Simulation summary

| Crystal | Space group | Theory | Result |
|---|---|---|---|
| AgIn2AsS2 | I-4m2 | HSE06 with independent particles | HSE06 high-frequency dielectric constant in the independent-particle approximation 6.99; α_HSE06(248 nm) 62.98 per μm |
| Cu3ScSe3 | R-3 | HSE06 with independent particles | HSE06 high-frequency dielectric constant in the independent-particle approximation 9.10; α_HSE06(193 nm) 86.93 per μm |